Calculated properties

At the r2SCAN+rVV10 with HSE06 band edges level, Mg2GeO4(110)/MgRh2O4(110) shows a valence offset (film less substrate) of -2.24 eV and a conduction offset (film less substrate) of -0.106 eV.
According to r2SCAN+rVV10 with HSE06 band edges, Fm-3m MgO(100) on Pm-3m RbGeI3(100) has a valence offset (film less substrate) of -3.43 eV and a conduction offset (film less substrate) of 2.90 eV.
According to r2SCAN+rVV10 with HSE06 band edges, TaRuSb(110)/BiSe2(100) has a valence offset (film less substrate) of 0.281 eV and a conduction offset (film less substrate) of 0.583 eV.
According to r2SCAN+rVV10 with HSE06 band edges, CuGaS2(110)/YF3(010) has a valence offset (film less substrate) of 5.37 eV and a conduction offset (film less substrate) of -2.76 eV.
At the r2SCAN+rVV10 with HSE06 band edges level, P4/mmm K2PtCl4(001) on R-3c Al2O3(01-12) shows a valence offset (film less substrate) of 1.02 eV and a conduction offset (film less substrate) of -4.10 eV.
According to r2SCAN+rVV10 with HSE06 band edges, Pm-3m ScF3(110) on R-3m RbTmS2(10-14) (remark: 4f levels left out) has a valence offset (film less substrate) of -4.72 eV and a conduction offset (film less substrate) of 0.891 eV.
According to r2SCAN+rVV10 with HSE06 band edges, hexagonal ZnS(10-10)/tetragonal BaTiO3(100) has a valence offset (film less substrate) of -0.533 eV and a conduction offset (film less substrate) of -0.375 eV.
According to r2SCAN+rVV10 with HSE06 band edges, AlAs(110)/Cu2CdSnS4(103), lattice match 3 has a valence offset (film less substrate) of 0.394 eV and a conduction offset (film less substrate) of 1.30 eV.
According to r2SCAN+rVV10 with HSE06 band edges, La2Si2O7(001)/AlAs(100), lattice match 2 has a valence offset (film less substrate) of -3.77 eV and a conduction offset (film less substrate) of 1.20 eV.
At the r2SCAN+rVV10 with HSE06 band edges level, BiI3(0001)/Bi2Se3(0001) shows a valence offset (film less substrate) of -0.909 eV and a conduction offset (film less substrate) of 0.871 eV.
According to r2SCAN+rVV10 with HSE06 band edges, KTbS2(10-14)/GaAs(110) (remark: 4f levels left out) has a valence offset (film less substrate) of -1.50 eV and a conduction offset (film less substrate) of 0.337 eV.
According to r2SCAN+rVV10 with HSE06 band edges, Ta2O5(100)/ZnTe(110) has a valence offset (film less substrate) of -3.32 eV and a conduction offset (film less substrate) of -0.670 eV.